W2Mo2Se7Te [#6]
functional: PBE+D3(BJ)
orientationally averaged effective hole mass (harmonic average): 0.924 m0

MnCrAl2O4Cl4 [#42], isolated sheet, 2-layer slab
functional: LDA+U
highest spin magnetic moment among all atomic sites: 3.925 Bohr magnetons

zinc metaphosphate (ZnP2O6) [#15], (001)-oriented surface, film thickness 7.1 Å
functional: PBE0@PBE
theoretical minimum vertical band gap: 4.646 eV

Cu2InScO4 [#164]
functional: MACE-MPA-0 (machine-learned potential)
average volume per atom: 13.7 A^3/atom

TaVC2 (110) surface [#123], film thickness 4.3 Å
functional: r²SCAN
work function φ: 3.49 eV

TaTiRu2 (110) surface [#123], film thickness 8.7 Å
functional: PBEsol
theoretical E_gap: 0.00 eV

AlBN2 (11-20) surface [#156], film thickness 8.6 Å
functional: optB86b-vdW
E_vac − E_VBM: 5.33 eV

Ta3Ge4Si2 (001) surface [#21], film thickness 20.0 Å
functional: PBE
work function φ: 4.52 eV

In3GaAs4 [#160], lead incorporated on the gallium sublattice, substituted fraction x = 1/4
functional: r²SCAN
unit-cell edge length a: 4.292 Å
unit cell dimension c: 41.81 Å
average distance from the dopant site to its 4 nearest neighbors: 2.781 Å
atomic volume change ΔΩ/Ω0: 2.640 %

In8I5Cl3, sheet
functional: PBE
remark: doubtful: the cell and its end members may not have kept one structure
mixing enthalpy ΔH_mix with respect to InI and InCl in the same 2D structure: 20.92 meV per atom

spinel CdIn2O4 [Fd-3m]
functional: WC
theoretical E_gap: 0.93 eV

CoNiCu (100) surface [#107], film thickness 6.2 Å
functional: PBE
magnetic moment: 0.78 Bohr magnetons per atom

Bi2SSeTe [#160]
functional: PBE+D3(BJ)
E_f: -0.39 eV atom⁻¹

Sn3STe2 [#164], arsenic incorporated on the tellurium sublattice, substituted fraction x = 1/8
functional: PBEsol
unit-cell edge length a: 4.260 Å
unit cell dimension c: 10.60 Å
average distance from the dopant site to its 6 nearest neighbors: 2.942 Å
atomic volume change ΔΩ/Ω0: -1.772 %

BeFeNiSi [#216]
functional: PBEsol
unit-cell edge length a: 5.348 Å

RuCuAl4 [#123]
functional: PBEsol
remark: without LO-TO splitting
highest-frequency Γ mode without LO–TO splitting: 316 cm^-1

RhCo [#187], neutral rhodium vacancy, (0001) biaxial strain ε = +2%, 36-atom cell, Co-rich limit
functional: r²SCAN
remark: doubtful: it includes the strain energy of another functional's geometry
energy of formation: 2.13 eV

W4Ge3Si5 [#38], neutral silicon vacancy (next to 1 Ge, 4 Si and 5 W), 24-atom simulation cell
functional: r²SCAN
average outward movement of the atoms coordinating the defect site: -0.034 Å
maximum displacement of a host atom from its unrelaxed position: 0.185 Å

Ge2STe (11-20) surface [#160], film thickness 10.0 Å
functional: HSE06@PBE
EA: 3.96 eV

germanium dioxide (GeO2), (001)-oriented film, around 7 angstroms thick, outermost germanium swapped out for hafnium
functional: PBEsol
theoretical minimum vertical band gap: 1.441 eV

hafnium diselenide (HfSe2), neutral hafnium vacancy in a sheet, 36-atom simulation cell
functional: r²SCAN
remark: doubtful: the moment doesn't fit the electron count, so bands are partly filled on this k-mesh
M_tot per cell: 2.999 Bohr magnetons
highest spin magnetic moment among all atomic sites: 0.275 Bohr magnetons

CrWMo2O12 [#75]
functional: revPBE
remark: doubtful: it includes the strain energy of another functional's geometry
E_f: -1.68 eV atom⁻¹

alpha-PbO [P4/nmm], sheet, 1 layer
functional: r²SCAN
remark: doubtful: it includes the strain energy of another functional's geometry
E_f: -1.25 eV atom⁻¹

scheelite-type zirconium germanate (001) surface, film thickness 5.3 Å
functional: PBEsol
mean nearest-neighbour distance: 1.834 Å
z_max − z_min of the slab's atomic positions: 4.368 Å
shortest interatomic distance: 1.785 Å

rhombohedral bismuth selenide [#166], isolated sheet, 1 ML
functional: LDA
cleaving energy: 0.28 J m-2

Pt2GeSi (100) surface [#31], film thickness 5.4 Å
functional: PBEsol
mean nearest-neighbour distance: 2.406 Å
z_max − z_min of the slab's atomic positions: 3.807 Å
shortest interatomic distance: 2.364 Å

Zn5S2Se2Te (100) surface [#44], film thickness 8.0 Å
functional: r²SCAN
EA: 3.48 eV

NiAg3 [P4/mmm]
functional: EAM (force field)
average volume per atom: 15.9 A^3/atom

CuPt-ordered GaAlAs2 (11-20) surface [#160], film thickness 6.1 Å
functional: PET-OMat-S (machine-learned potential)
surface energy per unit area: 0.67 J m-2

TaNb3 (110) surface [#225], film thickness 7.0 Å
functional: r²SCAN
remark: doubtful: it includes the strain energy of another functional's geometry
surface energy per unit area: 2.29 J m-2

WMo2C3 (11-20) surface [#187], film thickness 5.8 Å
functional: r2SCAN+SOC
theoretical E_gap: 0.00 eV

Al5PAs3Sb [#1], neutral aluminum vacancy (next to 1 As, 2 P and 1 Sb), 30-atom supercell, referenced to the pure elements
functional: MACE-MPA-0+D3(BJ) (machine-learned potential)
energy of formation: 2.73 eV